{"formula": "PrBi2O4I", "sg": "P4/mmm", "case": "holes", "xc": "hybrid DFT (HSE06)", "Seebeck coefficient α for a doping density of 1e+18/cm³ at 300 K [uV/K]": 608, "Seebeck coefficient α for a doping density of 1e+19/cm³ at 300 K [uV/K]": 409, "Seebeck coefficient α for a doping density of 1e+20/cm³ at 300 K [uV/K]": 213, "Seebeck coefficient α for a doping density of 1e+21/cm³ at 300 K [uV/K]": 50}
{"formula": "AgNO2", "sg": "Imm2", "xc": "r2SCAN+rVV10", "N–O nearest-neighbor distance [Å]": 1.25, "Ag–N nearest-neighbor distance [Å]": 2.26}
{"formula": "Pb₃Mg₃(TeO₆)(PO₄)₂", "sg": "P321", "case": "p-type transport", "xc": "r2SCAN + spin-orbit coupling", "peak relaxation-time-normalized power factor at 300 K [×10¹⁰ W/(m K² s)]": 7.3, "peak relaxation-time-normalized power factor at 600 K [×10¹⁰ W/(m K² s)]": 9.8, "peak relaxation-time-normalized power factor at 900 K [×10¹⁰ W/(m K² s)]": 9.8}
{"formula": "BiInTeO₆", "sg": "P3̄1c", "case": "at 300 K", "xc": "DFT (r2SCAN)", "lattice thermal conductivity [W/m-K]": 4.2, "lattice thermal conductivity κ_pure of isotopically pure material [W/m-K]": 4.2, "lattice thermal conductivity including grain-boundary scattering (100 nm grains) [W/m-K]": 3.1, "thermal diffusivity of the lattice [mm²/s]": 1.8, "isochoric heat capacity Cv [MJ/(m³ K)]": 2.33, "anharmonic linewidth/frequency (heat-capacity-weighted, %)": 1.7}
{"formula": "Er₃CuSnS₇", "sg": "P6₃", "xc": "DFT (r2SCAN)", "wavenumber of the most intense infrared band [cm⁻¹]": 204, "IIR of the strongest band [km/mol]": 1127, "ΣI_IR [km/mol]": 4481, "ωLO,max [cm⁻¹]": 401}
{"formula": "BaLa₂Se₄", "sg": "Pnma", "case": "at 600 K", "xc": "r2SCAN+rVV10", "a-axis lattice thermal conductivity of a single 100 nm grain [W/m-K]": 0.59, "b-axis lattice thermal conductivity of a single 100 nm grain [W/m-K]": 0.96, "single-grain lattice thermal conductivity κl (c axis, 100 nm grain) [W/m-K]": 0.62}
{"formula": "Ca₂P₂S₆", "sg": "P2₁/c", "xc": "DFT (r2SCAN)", "vibrational contribution to the free energy at 50 K [meV atom⁻¹]": 47, "vibrational contribution to the free energy at 100 K [meV atom⁻¹]": 45, "vibrational contribution to the free energy at 200 K [meV atom⁻¹]": 30, "vibrational contribution to the free energy at 298 K [meV atom⁻¹]": 7, "vibrational contribution to the free energy at 600 K [meV atom⁻¹]": -105, "vibrational contribution to the free energy at 1000 K [meV atom⁻¹]": -312}
{"formula": "Si(SO₄)₂", "sg": "C2/m", "case": "at 300 K", "xc": "r2SCAN+rVV10", "phonon thermal conductivity along the a axis [W/m-K]": 1.4, "lattice thermal conductivity along [010] [W/m-K]": 0.75, "κph ∥ c [W/m-K]": 18}